HSE06 hybrid DFT predicts that the Cl-B pair (ClC–BC) in 4H-silicon carbide (lowest-energy structure taken separately for each charge) (remark: not checked against measurements) has an Ω_rel at q = 0 of 16.5 Å3, a dE_f/dε for biaxial strain in the (001) plane, tension positive, q = 0 of -467 meV/%, a strain derivative of the defect formation energy for uniaxial stress along [100] (tensile strain positive), charge state 0, minimum over defect orientations of -199 meV/% and a rate of change of the formation energy with uniaxial-stress tensile strain along [100], q = 0, highest value over orientations of -156 meV/%.

LDA on r2SCAN+rVV10 geometries gives a vacuum-separated HfO2 (001) slab containing 6 cation planes and constructed from the non-centrosymmetric orthorhombic structure (space group Pca2_1) (polar axis along c, 1×2 supercell (52 Å²) with 2 OH⁻ adsorbed on the positive surface and 2 H⁺ on the negative surface, 1 Be substituting for Hf and 1 oxygen vacancy, dopants in the outermost cation layer of the negative polar surface) (remark: the same calculation in r2SCAN+rVV10 missed its lab check; includes a lasting rearrangement of the host; includes a rearrangement of a face with the dopants in the middle) a Be segregation energy relative to the film center, negative when favorable of -1.416 eV per Be.

HSE06 hybrid DFT predicts that the Mn-Au pair (Mn_i–Au_Si) in diamond cubic silicon (charge +1, spin 3/2, about C3v symmetry, nucleus: Mn with 9 Si at 2.51 to 2.77 Å and 1 Au at 2.57 Å, part of the defect and with the most spin) (remark: transition-metal guests' couplings missed their lab check; may be spin-contaminated; sensitive to the k-mesh; the orbital term is left out, and may be large) has a ⁵⁵Mn isotropic hyperfine coupling constant of -79.4 MHz and an axial hyperfine constant b(⁵⁵Mn) (A∥ = A_iso + 2b) of -1.34 MHz.

r2SCAN meta-GGA predicts that an ordered alloy with S on 1 of 16 Ge sites in Ge (Fd-3m) (neutral Ge15S cell of symmetry R3m, in tension along [111], other stresses relaxed) has a shortest Ge–S bond length at peak stress among bonds present in the unstrained crystal of 2.43 Å, a maximum Ge–S bond length at peak stress (bonds as defined in the unstrained crystal) of 3.49 Å, a shortest Ge–Ge bond length at peak stress among bonds present in the unstrained crystal of 2.41 Å and a length of the longest original Ge–Ge bond at the stress maximum of 2.90 Å.